First-principles data

Compound; Case; Theory; Remark; Result
low-cristobalite SiO₂(101) (single-silanol coverage: 4.9 nm⁻²); "band of the bend of OH bonded to Ge (the higher in wavenumber of 2 such; one mode per cell) at the reacting site after the step Ge-O-H* + Hf(NMe2)4 → Ge-O-Hf(NMe2)3* + HNMe2 (earlier: GeCl4 binds at O-H and loses Cl as HCl, then H2O replaces the grafted group's Cl with OH, releasing HCl (three times)), lateral cell size 1.6 nm²"; DFT-PBEsol; "not checked against measurements; the product may have lower forms"; IR intensity per cell with the field normal to the surface 6.7 km/mol
the reaction Al(CH3)3* → Al(CH3)2* + CH3* on Al/Ni-terminated NiAl(110) precovered with 3.2 PF3 per nm²; 0.94 nm² cell; harmonic transition-state theory on r2SCAN+rVV10//rev-vdW-DF2; "the same calculation in rev-vdW-DF2 missed its lab check on clean surfaces' barriers; it may split as it lands"; "log10 of the forward rate coefficient in s⁻¹ at 200 °C 12.3; log10 of the forward rate coefficient in s⁻¹ at 300 °C 12.3; log10 of the forward rate coefficient in s⁻¹ at 400 °C 12.4"
GaN:Sc (P6₃mc) with [Sc] = 6.1×10²⁰ cm⁻³ (1.39% of Ga sites); without spin-orbit coupling, periodic arrangement of neutral dopant atoms, undoped bulk r2SCAN cell dimensions; LAK on r2SCAN geometries; not checked against measurements; "change in VBM energy due to doping, with the host atom cores as reference -0.026 eV; spectral weight retained by the valence band edge 99 %; Sc-projected weight of the valence-band edge 0.4 %; shift of the conduction band minimum on doping, referenced to the host atomic cores 0.031 eV; Bloch spectral weight of the CB edge 99 %; percentage contribution of scandium to the conduction band minimum (CBM) 0.2 %"
an O vacancy with added S near the interface of amorphous HfO2 on amorphous InGaZn4O7; 0.6 Å into the amorphous InGaZn4O7 from interface 1; hybrid DFT (HSE06); "one site in one model; shallow levels aren't counted; the passivant doesn't stay bonded at the defect; includes a wider rearrangement of the stack; a more oxidized form may be more stable; a charge that is stable in HSE06 wasn't tried in r2SCAN"; q(EF = E_VBM), a-InGaZn₄O₇ 6 e